First-principles data

harmonic transition-state theory on r²SCAN+rVV10//rev-vdW-DF2 gives N2O* → N2* + O*, Ir(111), 2.5 Me-amd nm⁻² precoverage (1.61 nm² cell, Me-amd: N,N'-dimethylacetamidinate) (remark: the same calculation in rev-vdW-DF2 missed its lab check on clean surfaces' barriers) a decadic logarithm of the forward rate coefficient in s⁻¹ at 200 °C of 12.6, a decadic logarithm of the forward rate coefficient in s⁻¹ at 300 °C of 12.7, a decadic logarithm of the forward rate coefficient in s⁻¹ at 400 °C of 12.8, a log10 of the reverse rate coefficient in s⁻¹ per surface site at 300 °C, for unit coverages of the reacting species of -4.9 and a decadic logarithm of the reactive sticking coefficient at 300 °C in the absence of blocking by the layer of 0.0.